## ruthenium metal (P6_3/mmc), jump of one solute Sb atom into a neighboring Ru vacancy, 2.64 Å jump with fractional vector 0.33, 0.67, 0.5
GGA-PBEsol results
remark: not checked against measurements
energy barrier: 0.86 eV

## niobium metal (Im-3m), jump of one solute Cr atom into a neighboring Nb vacancy, 2.86 Å jump with fractional vector 0.5, 0.5, 0.5
GGA-PBEsol results
remark: not checked against measurements
energy barrier: 0.92 eV

## trimolybdenum silicide (Pm-3n), jump of one host Mo atom into a neighboring Mo vacancy, 2.99 Å jump with fractional vector 0.5, 0.25, -0.25
RPBE results
remark: not checked against measurements
energy barrier: 2.97 eV

## tantalum metal (Im-3m), jump of one solute Al atom into a neighboring Ta vacancy, 2.86 Å jump with fractional vector 0.5, 0.5, 0.5
r²SCAN results
remark: not checked against measurements
energy barrier: 0.76 eV

## lanthanum disilicide (I4_1/amd), jump of one host Si atom into a neighboring Si vacancy, 2.34 Å jump with fractional vector 0, 0, -0.17
GGA-PBEsol results
remark: not checked against measurements
energy barrier: 0.32 eV

## Rh2Si (Pnma), jump of one host Si atom into a neighboring Si vacancy, 3.5 Å jump with fractional vector 0.45, -0.5, 0.21
GGA-PBEsol results
remark: not checked against measurements
energy barrier: 3.19 eV

## aluminum (Fm-3m), jump of one solute Zr atom into a neighboring Al vacancy, 2.83 Å jump with fractional vector 0, 0.5, 0.5
r²SCAN results
remark: not checked against measurements
energy barrier: 1.03 eV

## AuAl (P2_1/m), jump of one host Au atom into a neighboring Au vacancy, 2.93 Å jump with fractional vector -0.38, -0.5, -0.01, from the 2e Au site whose nearest neighbor is Al at 2.59 Å to an equivalent one, cell with β = 92°
r²SCAN results
remark: not checked against measurements
energy barrier: 0.86 eV

## yttrium monosilicide (Cmcm), jump of one host Si atom into a neighboring Si vacancy, 3.84 Å jump with fractional vector 0, 0, -1
RPBE results
remark: not checked against measurements; not relaxed in its magnetic state
energy barrier: 3.03 eV

## ditantalum silicide (I4/mcm), jump of one host Ta atom into a neighboring Ta vacancy, 3.26 Å jump with fractional vector 0.5, 0.17, 0
GGA-PBEsol results
remark: not checked against measurements
energy barrier: 4.44 eV

## tungsten (Im-3m), jump of one solute Ni atom into a neighboring W vacancy, 2.74 Å jump with fractional vector 0.5, 0.5, 0.5
r²SCAN results
remark: not checked against measurements; not relaxed in its magnetic state
energy barrier: 0.82 eV

## Al3Sc (Pm-3m), jump of one host Sc atom into a neighboring Sc vacancy, 4.09 Å jump with fractional vector 1, 0, 0
RPBE results
remark: not checked against measurements; may depend on the cell's size; another atom leaves its site on the way
energy barrier: 4.76 eV

## HfAl (Cmcm), jump of one host Hf atom into a neighboring Hf vacancy, 3.28 Å jump with fractional vector 0.5, 0.17, 0.5
RPBE results
remark: not checked against measurements
energy barrier: 1.57 eV

## Pt2Al3 (P-3m1), jump of one host Pt atom into a neighboring Pt vacancy, 2.98 Å jump with fractional vector 0.33, 0.67, -0.33
r²SCAN results
remark: not checked against measurements
energy barrier: 3.14 eV

## molybdenum (Im-3m), jump of one solute Mn atom into a neighboring Mo vacancy, 2.73 Å jump with fractional vector 0.5, 0.5, 0.5
r²SCAN results
remark: not checked against measurements
energy barrier: 0.99 eV

## iridium (Fm-3m), jump of one solute Mn atom into a neighboring Ir vacancy, 2.72 Å jump with fractional vector 0, 0.5, 0.5
GGA-PBEsol results
remark: not checked against measurements
energy barrier: 1.46 eV